Q: What does r2SCAN give for ScNbO4 (Cmc21)?
A: The magnetic moment per atom is 0.00 Bohr magnetons per atom.

Q: What does HSEsol give for RaTi2O5 (Pnma)?
A: The magnetic moment per atom is 0.00 Bohr magnetons per atom.

Task: estimate the r2SCAN result for Zr$_{5}$TiN$_{6}$ (Cmcm, no. 63).
Answer: magnetic moment per atom 0.00 Bohr magnetons per atom

Q: What does HSE06 give for Zn$_{2}$Ni$_{3}$SbO$_{8}$ (C2/m, no. 12)?
A: The magnetic moment per atom is 0.00 Bohr magnetons per atom.

Task: estimate the r2SCAN result for Zr$_{6}$ON$_{2}$ (P-31m, no. 162).
Answer: magnetic moment per atom 0.00 Bohr magnetons per atom

Task: estimate the HSE06 result for Cd$_{2}$SeS (P3m1, no. 156).
Answer: magnetic moment per atom 0.00 Bohr magnetons per atom

Task: estimate the r2SCAN result for Cd$_{15}$RhO$_{8}$Te$_{8}$ (C2, no. 5).
Answer: magnetic moment per atom 0.00 Bohr magnetons per atom

Q: What does r2SCAN give for ScMnGe2 (Pbam)?
A: The magnetic moment per atom is 0.00 Bohr magnetons per atom.

Q: What does r2SCAN+rVV10 give for Pd$_{3}$Te$_{4}$ (C2/m, no. 12)?
A: The magnetic moment per atom is 0.00 Bohr magnetons per atom.

Q: What does r2SCAN give for sodalite-type Sr$_{4}$Al$_{6}$O$_{12}$Te?
A: The magnetic moment per atom is 0.00 Bohr magnetons per atom.

Q: What does r2SCAN give for Mn2Fe3Al3 (Cm)?
A: The magnetic moment per atom is 0.00 Bohr magnetons per atom.

Q: What does r2SCAN give for Y$_{2}$Nb$_{2}$C$_{3}$ (R-3m, no. 166)?
A: The magnetic moment per atom is 0.00 Bohr magnetons per atom.

Task: estimate the r2SCAN result for CaCu4Sn2 (I4/mcm).
Answer: magnetic moment per atom 0.00 Bohr magnetons per atom

Task: estimate the r2SCAN result for Y$_{3}$SiN$_{2}$ (P6$_{3}$/mmc, no. 194).
Answer: magnetic moment per atom 0.00 Bohr magnetons per atom

Task: estimate the r2SCAN+rVV10 result for UAs2 (P4/nmm).
Answer: magnetic moment per atom 0.00 Bohr magnetons per atom

Q: What does r2SCAN give for Ti$_{3}$SnC (Cmcm, no. 63)?
A: The magnetic moment per atom is 0.00 Bohr magnetons per atom.

Task: estimate the r2SCAN+rVV10 result for TlTmTe$_{2}$ (R-3m, no. 166) (remark: 4f moments left out).
Answer: magnetic moment per atom 0.00 Bohr magnetons per atom

Task: estimate the r2SCAN result for Fe$_{2}$Al$_{3}$Si (Fd-3m, no. 227).
Answer: magnetic moment per atom 0.00 Bohr magnetons per atom

Q: What does r2SCAN give for Mg$_{3}$Pd (P6$_{3}$cm, no. 185)?
A: The magnetic moment per atom is 0.00 Bohr magnetons per atom.

Q: What does r2SCAN+rVV10 give for Sr$_{7}$Nb$_{6}$O$_{21}$ (R-3, no. 148)?
A: The magnetic moment per atom is 0.00 Bohr magnetons per atom.

Q: What does r2SCAN give for Rh$_{2}$Sb (Pnma, no. 62)?
A: The magnetic moment per atom is 0.00 Bohr magnetons per atom.

Task: estimate the r2SCAN result for V$_{2}$Cu$_{3}$Sb$_{4}$ (P6$_{3}$/mmc, no. 194).
Answer: magnetic moment per atom 0.00 Bohr magnetons per atom

Q: What does HSEsol give for Cd$_{16}$Zn$_{8}$TeSe$_{16}$S$_{7}$ (Pm, no. 6)?
A: The magnetic moment per atom is 0.00 Bohr magnetons per atom.

Q: What does r2SCAN give for HgCdTe$_{2}$ (I-42d, no. 122)?
A: The magnetic moment per atom is 0.00 Bohr magnetons per atom.